[DFT (PBEsol)] atom of zirconium in place of silicon at the coincidence boundary between Si-terminated (111) CoSi₂ and Ta-terminated (0001) TaN of the WC structure type, one solute atom per 0.86 nm², matched at 7:12 surface cells, rotated by 10.9°, TaN strained by -2.2% and -2.2% (remark: the same calculation in r2SCAN missed its lab check; an idealized interface, with no sites tried inside the TaN; the conductor would break within itself first): Rice-Wang strengthening energy per solute atom (positive = strengthening, negative = embrittling), solute remaining on the CoSi₂ surface = 0.51 eV
[r2SCAN ΔSCF on r2SCAN+rVV10 geometries] SiO₂ (amorphous, 4.1 surface OH per nm²), O atom (in C2H7O3Si; bonded to H and Si; donating an H bond to O) of the adsorbed product of the step O-Si(OMe)3* + H2O → O-Si(OH)(OMe)2* + MeOH (earlier: Si(OMe)4 binds at O-H and loses OMe as MeOH), coverage 0.69 per nm² (remark: its lab check passed, but had no case like this; one small patch, and a learned potential made the glass; the surface is metastable, as it has a lower form; the product may have lower forms): O 1s BE (vs. E_vac of the adsorbate-free surface, one-point calibration to experiment) = 538.00 eV, O 1s relative binding energy (substrate line set to zero) = -0.20 eV, O 1s core-level shift excluding final-state screening, relative to the same line of the substrate = -0.73 eV, relaxation contribution to the O 1s chemical shift with respect to the substrate peak = 0.53 eV
[r2SCAN+rVV10] a-GeO₂, reaction Ge-O + CH3OH → Ge-OCH3 + H-O of one molecule with one Ge-O bond, at one 1.74 Å bond picked as typical, with the attacked Ge bonded to 4 O, and the leaving O to 2 Ge at an angle of 126° to the bond, in the product (remark: a learned potential made the glass): partial charge of the attacked germanium from Bader analysis = 2.50 e, partial charge (Bader) on the leaving O = -1.25 e, Bader charge of the oxygen from the molecule = -1.19 e, atoms-in-molecules (AIM) net charge of the transferred hydrogen = 0.65 e
[r2SCAN+rVV10] Ru(0001)-(2×2) with 0.25 ML of O in hcp sites, C atom (bonded to H, 2 C and Pt) of intact adsorbed Pt(MeCp)Me3, coverage 0.99 per nm² (remark: partly dissociated, with a bond stretched by over 18%): C–H bond length = 1.09 Å, d_min(C–C) = 1.45 Å, longest C–C bond = 1.49 Å, C–Pt bond length = 2.22 Å, height h above the top non-H atom of the adsorbate-free slab = 2.0 Å
[r2SCAN+rVV10//rev-vdW-DF2] the reaction 6 Ni(s) + B2H6(g) → 2 Ni3B(s) + 3 H2(g) (remark: not checked against measurements): reaction energy (electronic) = -1.87 eV, ΔG_rxn (200 °C, each gas at 1 bar) = -3.27 eV, ΔG_rxn (300 °C, each gas at 1 bar) = -3.49 eV, ΔG_rxn (400 °C, each gas at 1 bar) = -3.72 eV
[HSE06+rVV10 on r2SCAN+rVV10 geometries] 1T-TiS₂ monolayer, free-standing, with one top-side S point vacancy and one Zr atom (remark: the same calculation in r2SCAN+rVV10 missed its lab check; the atom pulls one of the sheet's from its place; a lower state that displaces an atom of the sheet isn't counted): binding strength at the deepest site, measured from the isolated atom (positive if bound) = 6.32 eV, energy at the most stable site relative to an adatom on the pristine sheet = -0.15 eV
[PBEsol ΔSCF on r2SCAN+rVV10 geometries] pristine Rh(111), surface Rh atom (bonded to 9 Rh, and to Cl and W of the adsorbate; 0.2 Å above the adsorbate-free surface's top heavy atom; one of 2 alike) beside intact adsorbed WCl5, coverage 1.01 per nm² (remark: its lab check passed, but had no case like this; includes a rearrangement of the slab; may be in another magnetic state; at best metastable, as a reacted form is lower): E_B(Rh 3d5/2) (E_F = 0, calibrated to one experimental line) = 307.04 eV, Rh 3d5/2 relative binding energy (substrate line set to zero) = -0.17 eV
[PW6B95-D3(BJ)//ωB97X-D3(BJ)] gas-phase ligand exchange Mo(CH2CHCH2)Cp(CO)2 + AlI3 → MoCpI(CO)2 + Al(CH2CHCH2)I2 (remark: not checked against measurements): enthalpy change at 298 K from the separated reactants to the singlet activated complex of step 1 of 2 = 32.3 kJ mol⁻¹
[r2SCAN+rVV10//rev-vdW-DF2] Ti(CH3)2Cp2 adsorbed on Si/Ti-terminated Ti5Si3(0001) (remark: the same calculation in rev-vdW-DF2 missed its lab check on binding energies; run without spin, with rev-vdW-DF2's change with spin added; the program warned about an electronic state): harmonic free energy of adsorption at 10 Pa and 200 °C = -0.56 eV, harmonic free energy of adsorption at 10 Pa and 300 °C = -0.28 eV, harmonic free energy of adsorption at 10 Pa and 400 °C = 0.01 eV
[rev-vdW-DF2] Al(N(CH3)2)2(dmap) adsorbed on Al/Cu-terminated η2-CuAl(001) (axes b < c < a), dmap: 1-dimethylamino-2-propoxide: shortest Al–Cu bond length between adsorbate and surface = 2.48 Å, shortest aluminum-aluminum bond from adsorbate to surface = 2.74 Å, shortest O–Al bond length between adsorbate and surface = 1.94 Å, shortest N–Al bond length between adsorbate and surface = 2.08 Å, longest carbon-carbon bond length in the adsorbate = 1.54 Å, internal Al-O bond length of the adsorbate = 1.83 Å
[r2SCAN ΔSCF on r2SCAN+rVV10 geometries] bare zinc-blende ZnS(110), surface Zn atom (bonded to 2 S, and to O of the adsorbate; 0.4 Å below the adsorbate-free surface's top heavy atom; one of 2 alike) beside reacted O3 (split into 3 × O (on S and Zn)), coverage 0.82 per nm² (remark: its lab check passed, but had no case like this; other products may be lower): Zn 2p3/2 relative binding energy (substrate line set to zero) = 0.05 eV, Zn 2p3/2 core-level shift excluding final-state screening, relative to the same line of the substrate = -0.52 eV, relaxation contribution to the Zn 2p3/2 chemical shift with respect to the substrate peak = 0.57 eV
[HSE06-D3(BJ) on r2SCAN+rVV10 geometries] single C atom on free-standing graphene, divacancy with 4 rim C → N substitutions (remark: barely checked against measurements): BE at the most stable site (vs. gas-phase atom, positive if bound) = 5.33 eV, energy relative to an adatom on the pristine sheet, at its deepest site = -4.37 eV
[LAK ΔSCF on r2SCAN geometries] amorphous gallium-zinc oxide (1:2 Ga:Zn), Ga atom (with a share of the trapped electrons; neighbours O at 1.86, 1.87 and 1.92 Å; nearest metal Ga at 2.62 Å; 1.56 Å from the defect) at an O vacancy (charge 0; the missing O was bonded to 3 Ga and 1 Zn; nearest metals Ga at 1.6 Å, Ga at 1.7 Å, Ga at 2.1 Å, Zn at 2.4 Å and Ga at 3.1 Å) (remark: not checked against measurements; a learned potential made the glass): E_B(Ga 2p) − ⟨E_B(Ga 2p, defect-free film)⟩ = -0.24 eV
[r2SCAN meta-GGA] CaF2 (space group Fm-3m), interstitial Cr, in the lowest form on its migration path (remark: depends on the cell's size; not checked against measurements): relaxation volume in charge state +1 with the Fermi level at the valence band maximum = 13.6 Å3, relaxation volume in charge state +1 with the Fermi level at the conduction band minimum = 24.4 Å3
[HSE06 hybrid DFT] monoclinic ZrO2 (space group P21/c), Ge on Zr's site next to Sr on Zr's site, charge -1, spin 1/2, about C1 symmetry, nucleus: Sr with 7 O at 2.29 to 2.57 Å, part of the defect, 4.45 Å from the atom with the most spin (remark: this charge is never the stable one; the isotropic part lacks core polarization): isotropic hyperfine interaction constant A_iso for ⁸⁷Sr = -7.59 MHz, axial part (A∥ − A_iso)/2 of the ⁸⁷Sr hyperfine interaction = -2.07 MHz
[r2SCAN on r2SCAN+rVV10 geometries] slab model of the monoclinic ZrO₂ (-111) surface (P21/c, free-standing, 6 cation layers), bare, doped with 2 Sc for Zr and 1 O vacancy per 44 Å² cell, dopants in the second cation layer (remark: the same calculation in r2SCAN+rVV10 missed its lab check; includes a move of the O vacancy to the surface): scandium segregation energy relative to the mid-slab position, negative values favorable = -0.296 eV per Sc
[r2SCAN meta-GGA] SiC (space group P63mc), Cl on C's site at the C core of the basal 90° Shockley partial, 4H polytype, Burgers vector 1/3⟨1-100⟩, line along ⟨11-20⟩, glide plane (0001), core structure: glide set, with the single-period reconstruction, one defect per 12.3 Å of line: shortest bond length of Cl at the dislocation core in the +1 charge state = 2.15 Å, Löwdin atomic charge of Cl at the dislocation core (defect charge state +1) = 0.15 e, distance from the dislocation core center to the most stable site, q = +1 = 3.6 Å, percentage excess in Voronoi volume, in the pristine core, at its preferred site in charge state +1 = 3.4 %
[DFT (PBEsol)] Cl diffusion along the Σ13 (510)[001] symmetric tilt grain boundary in fcc Cu (remark: the same calculation in r2SCAN missed its lab check): Arrhenius activation energy for diffusion along [001], including any point-defect formation term = 0.89 eV, Arrhenius activation energy for diffusion along [1-50], including any point-defect formation term = 2.20 eV, activation energy difference relative to bulk diffusion, along the easiest direction = -0.70 eV, minimum Q_gb plus segregation energy, relative to lattice diffusion = -2.15 eV
[HSE06 ΔSCF on r2SCAN geometries] amorphous indium-gallium oxide (3:1 In:Ga), O atom (neighbours Ga at 1.91 Å (which has 4 O), In at 2.21 Å (6 O), In at 2.21 Å (5 O), In at 2.25 Å (5 O)), defect-free, quenched sample 8 (remark: not checked against measurements; a learned potential made the glass): E_B(O 1s) − ⟨E_B(O 1s, defect-free film)⟩ = 0.62 eV
[DD-PBE0 on HSE06 geometries] antiferrodistortive TiSrO₃, palladium substituting for titanium (Pd_{Ti}), charge -1, spin 1/2, about C1 symmetry, nucleus: Ti with 6 O at 1.80 to 2.06 Å, 3.91 Å from the atom with the most spin (remark: hardly checked against measurements for such a metal; some of the distortion may be the host's own): A_iso(⁴⁷Ti) = -9.93 MHz, axial component of the ⁴⁷Ti hyperfine tensor, (A∥ − a_iso)/2 = -1.62 MHz
[r2SCAN+rVV10] interstitial N at the coincidence interface of C54 TiSi2(001) with two sheets of graphene, one solute atom per 0.59 nm², matched at 1:4 surface cells, rotated by 0.1°, graphene strained by -2.8% and -3.4%, with a the shortest axis and c the longest (remark: the same calculation in r2SCAN missed its lab check; an idealized interface, with no sites tried inside the graphene; may depend strongly on the coverage; may not be fully relaxed; the fracture surfaces are metastable): Rice-Wang strengthening energy per solute atom (positive = strengthening, negative = embrittling), solute remaining on the TiSi₂ surface = -0.71 eV, segregation-induced change in W_sep per unit area (solute staying on the TiSi₂ fracture surface) = -0.19 J/m^2
[ωB97X-D3(BJ)] saddle point for the gas-phase W(OH)₃Cl₃ + H₂O → W(OH)₄Cl₂ + HCl protonolysis reaction, singlet path: imaginary frequency ν‡ (absolute value) = 500 1/cm, net Hirshfeld charge on the first reactant moiety = 0.01 e
[transition-state theory on PBEsol] one Sn adatom at the triangular-microfaceted B step of the Pd(111) surface (remark: the same calculation in r2SCAN+rVV10 missed its lab check on barriers; the program warned about an electronic state): step-edge diffusion hop rate per path along the lower side of the step at 25 °C = 28000 s⁻¹, step-edge diffusion hop rate per path along the lower side of the step at 100 °C = 1e+06 s⁻¹, step-edge diffusion hop rate per path along the lower side of the step at 250 °C = 6.5e+07 s⁻¹, step-edge diffusion hop rate per path along the lower side of the step at 400 °C = 6.4e+08 s⁻¹
[PBE0-D3(BJ)/SMD//B3LYP-D4] cleavage by two HF of the Si–N bond of Si(OSiH₃)(NH₂)₂–NHSiH₃, a silicon oxynitride cluster, in aqueous medium, 3 further explicit waters, etchant at 1 mol/L, its parts already together, associative path (remark: this method missed its lab check): G(product complex) − G(separated reactants) at 25 °C = -124.7 kJ mol⁻¹
[r2SCAN on HSE06 geometries] monoclinic HfO₂, lutetium-lanthanum pair (Lu_{Hf}–La_{Hf}), charge -1, spin 1/2, about C1 symmetry, nucleus: Hf with 7 O at 2.04 to 2.22 Å, 3.03 Å from the atom with the most spin (remark: this charge is never the stable one): net unpaired spin inside the atomic Voronoi polyhedron = -0.005 electrons
[r2SCAN+rVV10] molybdenum selenide (MoSe₂) (space group No. 194), mode I cleavage on (0001), 2H polytype, cut between atomic planes 3.24 Å apart, with Se outermost on both sides (remark: on a k-mesh that may miss the band edges): computed band gap at large rigid separation = 1.10 eV
[HSE06 (relaxed in HSE06)] H_i defect in amorphous In-Si oxide, cation ratio In:Si = 5:1, mean over samples (remark: a learned potential made the glass; not checked against measurements; the RPA puts such levels lower in energy; some of its traps are shallow in r2SCAN, and may ionise in a larger cell): (+1/-1) charge transition level below the conduction band minimum, between the most stable site of each charge state = -0.53 eV
[r2SCAN+rVV10] Si₀.₅Ge₀.₅(100)(2×1) with one Cl per dimer atom, etch step Cl(g) → Cl (on the site's own Ge), with none of the surface's bonds parted, though Ge-Ge is stretched to 3.0 Å (the first reaction of Cl• near the Ge-Si dimer bond of (*Ge)2(*SiCl)GeCl), at a site where one Ge atom starts bonded to Cl at 2.16, Ge at 2.44, Ge at 2.45, Si at 2.47 Å, 1.22 nm² cell (remark: this method missed its lab check on barriers; a structure isn't fully relaxed; another bond may react more easily; its electronic state is in doubt; one random arrangement of the alloy; semilocal DFT tends to lower or remove radicals' barriers; the etchant has already bound at the start; the saddle covers only part of the step; the saddle may be that of another motion): barrier height for the reverse reaction = 0.16 eV
[PBEsol ΔSCF on r2SCAN+rVV10 geometries] clean Ge(100)-p(2×2) with buckled dimers, Cl atom (bonded to Ge of the surface) of reacted Si2Cl6 (split into Cl5Si2 (on Ge) and Cl (on Ge)), coverage 0.78 per nm² (remark: its lab check passed, but had no case like this; other products may be lower): Cl 2p3/2 BE (vs. E_vac of the adsorbate-free surface, one-point calibration to experiment) = 203.07 eV
[r2SCAN meta-GGA] molybdenum carbide (Mo₂C) (space group No. 60), iridium substituting for carbon (Ir_{C}), rich limits set by the pure elements or spontaneous vacancies, ignoring other compounds (remark: not checked against measurements): defect formation energy of dissolved Ir, Mo-rich chemical potentials, bulk Ir reference = 4.42 eV, defect formation energy of dissolved Ir, C-rich chemical potentials, bulk Ir reference = 4.93 eV
[r2SCAN meta-GGA] cubic SrTiO3 (Pm-3m) with F on 2.08% of the O sites (1.0×10²¹ cm⁻³), periodic array of neutral dopants, at the undoped r2SCAN lattice, no spin-orbit coupling (remark: not checked against measurements; forms that distort the whole host were lower): Fermi-surface band velocity as a fraction of the undoped band's, corrected for folding by the dopant superlattice = 0.97, retained spectral weight (unfolded band, Fermi surface) = 98 %, site-projected band weight on F (Fermi surface) = 0.0 %, pre-doping band weight on the replaced atom at E_F = 0.0 %
[DFT-LDA] rutile TiO₂ with 1 Ti replaced by La and 1 O by Cl in a supercell of 16 formula units, lowest arrangement found, stress-free, space group P1, the ideal rutile cell's axes a ≤ b, single domain at 0 K and fixed strain (remark: the same calculation in r2SCAN+rVV10 missed its lab check; the rutile cell can't hold a distortion that may lower it; functionals disagree on whether it's polar; the cell is polar, so this may be a frozen ferroelectric's response; undoped rutile TiO2 comes out much too soft): average static dielectric constant = 93.6, static dielectric tensor component ε_aa = 87.6, static dielectric tensor component ε_bb = 89.4, zero-frequency relative permittivity for E ∥ c = 104